Simulation summary

compound & symmetry & method & mean atomic volume [A^3/atom] \\
\hline
Al$_{2}$O$_{4}$Sn & Cmcm & r2SCAN meta-GGA & 11 \\